{"formula": "ScInO3", "sg": "R-3", "xc": "derived from r²SCAN and from AFQMC on cohesion (with the RPA's size correction)", "volumetric cohesive energy from auxiliary-field quantum Monte Carlo [eV/Å³]": 0.475}
{"formula": "PdS₃Si", "sg": "Pbam", "xc": "QSGW", "computed electronic band gap [eV]": 2.99}
{"formula": "AlFe₄GeO₈", "sg": "P2₁", "xc": "DFT-r2SCAN", "magnetic moment [Bohr magnetons per atom]": 1.21}
{"formula": "O₆RuSnY", "sg": "P3̄1c", "xc": "DFT-r2SCAN", "shear modulus μ [GPa]": 71, "Young's modulus (Y) [GPa]": 184}
{"formula": "As₂CdGe₂P₂Zn", "sg": "C2", "case": "light: sun, lifetime: 1, gap: HSE06, bands: semilocal", "xc": "a photovoltaic cell's simulation (drift-diffusion, with HSE06's gap and AMSET on r²SCAN's bands)", "power conversion efficiency (PCE) under sunlight [%]": 18.3, "V_oc under sunlight [V]": 0.70, "J_sc/P_in under sunlight [mA/W]": 337, "FF (solar illumination) [%]": 77}
{"formula": "In₂S₅Sn₂", "sg": "C2/m", "xc": "r²SCAN+rVV10", "magnetic moment [Bohr magnetons per atom]": 0.00}
{"formula": "ordered In₀.₈Al₀.₂N", "sg": "Cc", "xc": "DFT-r2SCAN", "magnetic moment [Bohr magnetons per atom]": 0.00}
{"formula": "ordered Hg₀.₅Zn₀.₅O", "sg": "R3̄m", "xc": "DFT-r2SCAN", "remark": "the crystal is unstable", "ΔE for loss of Zn as a solid [eV per Zn atom]": 3.04}